Calculated properties

With DFT-LDA, we obtain for WMn2AlB4 in Pmmm, no. 47 a net magnetization of 0.22 μB per atom.

With DFT (PBEsol), we obtain for Sc2MnIr3 in P-3m1, no. 164 a net magnetization of 0.72 μB per atom.

With MS0, we obtain for Nb2Mn2FeAl in Cmcm, no. 63 a net magnetization of 0.51 μB per atom.

Calculations on EuNiSn3 in I4mm, no. 107 (+1.6% (001) biaxial strain) with r2SCAN meta-GGA yield a net magnetization of 1.38 μB per atom.

With v2-sregTM, we obtain for MgMnSn in P4/nmm, no. 129 (AFM, alternating (110) planes) a net magnetization of 0.00 μB per atom.

Calculations on Mn3Ge in Pm-3m, no. 221 (under uniaxial strain of +3% in the [001] direction) with WC yield a net magnetization of 1.26 μB per atom. When unstrained Mn3Ge (D0_22, I4/mmm) is measured, the saturation moment per atom is 0.23 μB (298 K, composition Mn3.4Ge).

Calculations on CeMnNiGe2 in I-4m2, no. 119 with MS-PBEl yield a net magnetization of 0.92 μB per atom.

With DFT-LDA, we obtain for TaRhCoPt in Pmmm (+1% uniaxial strain along [001], other dimensions held) a net magnetization of 0.08 μB per atom.